DFT results

A neutral N interstitial in W2B (I4/mcm) (24-atom cell) was studied in PBEsol, where its electronic DOS in a window of about ±0.4 eV centered on the Fermi energy equals 0.514 states/eV per atom. When Ti2O3 (R-3c) is measured, the work function is 3.9 eV (single crystal, (10-12) face, UHV cleaved). The (0001) surface of corundum-type Ti2O3 (R-3c) (7.0 Å film) was studied in PBEsol, where its WF equals 3.1 eV. Within PBE, zinc metatitanate (Pna21) is found to have an average electron effective mass of 1.78 m_e. Neutral tantalum on the niobium site in MgTaNbO6 (P42nm) (supercell size: 36 atoms) was studied in r2SCAN, where its average outward displacement of the defect's nearest neighbors equals 0.001 Å and its maximum atomic displacement in the host lattice equals 0.004 Å. A (001)-oriented surface of CoAl6 (C2/m) (slab thickness = 19.0 Å) was studied in optB88-vdW, where its electronic DOS in a window of about ±0.2 eV centered on the Fermi energy equals 0.483 states/eV per atom. Neutral molybdenum on the niobium site in NbMoAl10 (R-3) (pure-element reservoirs, 48-atom supercell) was studied in SCAN (remark: doubtful: it includes the strain energy of another functional's geometry), where its defect formation energy equals 0.1 eV. HfZr2Ni3Al3 (Amm2) was studied in LDA (remark: doubtful: it includes the strain energy of another functional's geometry), where its enthalpy of formation equals -0.7 eV atom⁻¹. Mg2CdZn3S3Se3 (P31m) was studied in HSE06 (remark: doubtful: it includes the strain energy of another functional's geometry), where its MgZnSSe–CdZnSSe mixing energy (P3m1 endmembers as reference) equals -1.265 meV/atom. Al substituting for Sn in kesterite Cu2ZnSnSe4 (I-4) (1 in 4) was studied in PBE+D3(BJ) (remark: doubtful: it includes the strain energy of another functional's geometry), where its substitution energy E_sub equals -1.1 eV. In experiments on Bi2Te3 (R-3m), the ionisation energy is 5.3 eV (photoemission threshold). Within HSE06@PBE, a freestanding sheet of bismuth telluride (R-3m) (2-layer-thick film) is found to have an ionization energy of 5.1 eV. Within TPSS, BiCuSeO (P4/nmm) (remark: doubtful: it includes the strain energy of another functional's geometry) is found to have an enthalpy of formation of -0.7 eV atom⁻¹. Within LDA, the neutral hafnium vacancy in Ti2HfCN2 (P-3m1) (supercell size: 24 atoms) is found to have an average outward displacement of the defect's nearest neighbors of 0.081 Å and a maximum atomic displacement in the host lattice of 0.082 Å. Within PBE+D3(BJ), a freestanding sheet of indium monosulfide (P-6m2) (4-layer-thick film) is found to have an average nearest-neighbour interatomic distance of 2.529 Å, a vertical distance between the top and bottom atoms of 29.26 Å and an average interlayer distance d of 8.029 Å. MgHg3Ge2Se8 (C2) was studied in PET-OMat-S (machine-learned potential), where its enthalpy of formation equals -0.4 eV atom⁻¹. Within PBEsol, copper at the nickel position in hexagonal nickel(II) sulfide (8.33% Cu doping) is found to have an electronic DOS in a window of about ±0.4 eV centered on the Fermi energy of 0.688 states/eV per atom. Within PBEsol, arsenic at the silicon position in Cr3Si-type trimolybdenum silicide (1/8 substitution) (remark: doubtful: it includes the strain energy of another functional's geometry) is found to have a substitution energy E_sub of 1.1 eV. Within rev-vdW-DF2, PtNiTe2 (R3m) (under +1.5% of biaxial strain in the (0001) plane) is found to have an a of 3.939 Å and a c lattice constant of 19.34 Å. Within r2SCAN, a (11-20)-oriented surface of Mg3STe2 (P3m1) (slab thickness = 4.4 Å) is found to have a theoretical smallest direct gap of 3.205 eV. SnSi5C6 (P3m1) was studied in r2SCAN+D3(BJ), where its theoretical largest E_g near the Fermi energy equals 1.253 eV and its theoretical highest occupied to lowest unoccupied eigenvalue gap equals 1.253 eV. Sn2GeN4 (P21/m) was studied in PET-MAD-S 1.6+D3(BJ) (machine-learned potential), where its Hill shear modulus equals 40.62 GPa, its Young's modulus (Voigt–Reuss–Hill average) equals 111.1 GPa, its max. Γ phonon freq. (computed cell) equals 850.6 cm^-1, its Ge3N4–Sn3N4 mixing energy (P63/m endmembers as reference) equals 37.31 meV/atom, its ν (Hill average) equals 0.367 and its Vickers hardness H_V from an empirical formula equals 6.133 GPa. ordered Si0.5Ge2.5N4 (Cc) was studied in PBEsol, where its bulk modulus B equals 181 GPa. Within SevenNet-0 (machine-learned potential), ordered Zn0.5Cd0.5O (P-4m2) is found to have a bulk modulus B of 113 GPa. TiAuAg2 (P4/mmm) was studied in PBEsol, where its magnetic moment per atom equals 0.3 μB per atom. Within PBEsol, a (100)-oriented surface of Nb3B2 (P4/mbm) (slab thickness = 12.4 Å) is found to have an electronic DOS in a window of about ±0.2 eV centered on the Fermi energy of 0.520 states/eV per atom. Within MACE-MPA-0 (machine-learned potential), ordered Hf0.5Ti0.5VO4 (Pmmm) is found to have a Hill shear modulus of 84.83 GPa, a Young's modulus (Voigt–Reuss–Hill average) of 223.8 GPa and a max. Γ phonon freq. (computed cell) of 777.7 cm^-1. Pt3GeSi (Cmcm) was studied in r2SCAN, where its electronic DOS in a window of about ±0.4 eV centered on the Fermi energy equals 0.306 states/eV per atom. Within rSCAN, a (110)-oriented surface of silicon (Ia-3) (H-passivated thin film, t = 9.3 Å) is found to have an ionization energy of 4.7 eV. In experiments on HfO2 (monoclinic, P21/c), the formation enthalpy is -1145 kJ/mol. hafnium oxide (Pca21) was studied in RPBE (remark: doubtful: it includes the strain energy of another functional's geometry), where its enthalpy of formation equals -3.2 eV atom⁻¹. FeCoPtNi (P4mm) was studied in EAM (force field), where its Hill shear modulus equals 46.96 GPa, its Young's modulus (Voigt–Reuss–Hill average) equals 129.3 GPa, its elastic stiffness c11 equals 265.5 GPa, its elastic stiffness c12 equals 128.3 GPa, its elastic stiffness c13 equals 170.4 GPa and its elastic stiffness c33 equals 167.4 GPa. Within LDA, the (10-10) surface of CaMgS2 (R-3m) (6.7 Å film) is found to have a theoretical band gap of 1.8 eV. ordered Mg0.25Cd0.25Hg0.25Zn0.25Te (I-4) was studied in PBE+D3(BJ), where its enthalpy of formation equals -0.4 eV atom⁻¹. Within r2SCAN+D3(BJ), antimony at the selenium position (site 1 of 3) in ordered In0.75Ga0.25Te0.25Se0.75 (P3m1) (1/12 substitution) is found to have a net magnetic moment of the simulation cell (spin only) of 0.996 μ_B and a highest spin magnetic moment among all atomic sites of 0.174 μ_B.